Computed values

FrLiMgTe2 in I-4m2, neutral antisite Mg on the Li sublattice, 25-atom cell, from the pure elements; PET-MAD-S 1.6 (machine-learned potential); defect formation energy: 0.89 eV
Mg2RhIn3 in Pmma, neutral N at an interstitial site, 24-atom cell, from the pure elements; WC (remark: doubtful: it includes the strain energy of another functional's geometry); defect formation energy: 0.94 eV
Zr4AuIn3 in P4/mmm, neutral antisite Au on the In sublattice (site 1 of 2), 32-atom cell, from the pure elements; DFT-r2SCAN; defect formation energy: -0.09 eV
MgZn7Se2Te6 in P1, neutral Te interstitial, 32-atom cell, from the pure elements; DFT-PBEsol; defect formation energy: 1.95 eV
Nb2Ti3C5 in R-3m, neutral vacant C site (site 2 of 3), 40-atom cell, from the pure elements; DFT-PBEsol; defect formation energy: 0.67 eV
AlB3N4 in P-43m, neutral native N interstitial, 32-atom cell, from the pure elements; MACE-MPA-0 (machine-learned potential); defect formation energy: 4.03 eV
SrPtAl2Si in I4mm, neutral antisite Pt on the Al sublattice, 25-atom cell, from the pure elements; DFT-HSE06 (remark: doubtful: it includes the strain energy of another functional's geometry); defect formation energy: -0.19 eV
TaW4N5 in Cm, neutral antisite Ta on the W sublattice (site 1 of 2), 30-atom cell, from the pure elements; DFT-PBEsol; defect formation energy: -2.15 eV
SnGe3S2Se2 in R3m, neutral vacant Ge site (site 2 of 3), 32-atom cell, from the pure elements; DFT-PBEsol; defect formation energy: 0.51 eV
InAl4P2As3 in I-4m2, neutral antisite Al on the As sublattice (next to 2 Al and 2 In), 30-atom cell, from the pure elements; DFT-r2SCAN; defect formation energy: 3.39 eV
La3Cu3Al in P2_1/m, neutral vacant La site (15-fold site), 28-atom cell, from the pure elements; DFT-r2SCAN; defect formation energy: 2.11 eV
Nb3Mn5Co3Al in P3m1, neutral vacant Nb site (next to 3 Al, 6 Co, 6 Mn and 1 Nb), 36-atom cell, from the pure elements; PET-OMat-S (machine-learned potential); defect formation energy: 3.30 eV